Calculated properties

crystal & case & theory & remark & result \\
\hline
the reaction Ir(acac)(CO)2* → Ir(CO)2* + acac* on Ir(111) precovered with 5.0 C2H5 per nm² & 1.61 nm² cell, acac: acetylacetonate & harmonic transition-state theory on rev-vdW-DF2 & this method missed its lab check on clean surfaces' barriers; DFT didn't follow the whole path; may be too fast, as any rise to the separated fragments isn't counted & log10 k$_{fwd}$ (s⁻¹) at 200 °C -21.4; log10 k$_{fwd}$ (s⁻¹) at 300 °C -15.6; log10 k$_{fwd}$ (s⁻¹) at 400 °C -11.6; log10 γ (reaction probability per gas-phase collision with the surface, no blocking by the layer, 300 °C) -23.3 \\
bond-breaking step CH$_{3}$CH$_{2}$I* → CH$_{3}$CHI* + H* on chlorine-precovered molybdenum (110), 8.9 Cl nm⁻² & in-plane cell area 1.12 nm² & harmonic transition-state theory on RPBE//rev-vdW-DF2 & the layer rearranges into a higher form than its reference, and a lower one may exist; the reactant is unbound in this method, so this means little & log10 k$_{fwd}$ (s⁻¹) at 200 °C -18.6; log10 k$_{fwd}$ (s⁻¹) at 300 °C -13.3; log10 k$_{fwd}$ (s⁻¹) at 400 °C -9.5 \\
elementary step O$_{3}$* → O$_{2}$* + O* on CO-covered Rh(111) with 9.9 preadsorbed CO per nm² & in-plane cell area 1.01 nm² & harmonic transition-state theory on optB88-vdW//rev-vdW-DF2 & the same calculation in rev-vdW-DF2 missed its lab check on clean surfaces' barriers; it may split as it lands & log10 k$_{fwd}$ (s⁻¹) at 200 °C 13.0; log10 k$_{fwd}$ (s⁻¹) at 300 °C 13.1; log10 k$_{fwd}$ (s⁻¹) at 400 °C 13.1 \\